Computed values

r²SCAN+U+rVV10 predicts that K₃NaVCl₆ (R3̄c, no. 167) has a minimum vanadium–chlorine bond distance d_min of 2.51 Å, a minimum sodium–chlorine bond distance d_min of 2.79 Å and a minimum potassium–chlorine bond distance d_min of 3.14 Å. r²SCAN+U+rVV10 gives Ca2MnBr6 (C2/m) a minimum manganese–bromine bond distance d_min of 2.70 Å and a minimum calcium–bromine bond distance d_min of 2.87 Å.